Crystal & Symmetry & System & Method & Result \\
\hline
ZnBeS2 & I-42d & temperature: 300, bands: hse06, carriers: holes, doping: 19 & strained cells' levels (r2SCAN, without spin-orbit coupling) & hole deformation potential 1.4 eV \\
InGa2AsTe3 & Cm & temperature: 300, bands: hse06, carriers: holes, doping: 19 & strained cells' levels (r2SCAN, without spin-orbit coupling) & hole deformation potential 2.9 eV \\
pyrite-type MgSe2 & Pa-3 & temperature: 300, carriers: holes, doping: 19 & r²SCAN & hole deformation potential 1.4 eV; ε$_∞$ (AMSET input) 6.5 \\
Sr2ZnN2 & I4/mmm & temperature: 300, bands: hse06, carriers: holes, doping: 19 & strained cells' levels (r2SCAN, without spin-orbit coupling) & hole deformation potential 2.0 eV \\
defect chalcopyrite ZnAl$_2$Se$_4$ & - & temperature: 300, bands: hse06, carriers: holes, doping: 19 & strained cells' levels (r2SCAN, without spin-orbit coupling) & hole deformation potential 1.1 eV \\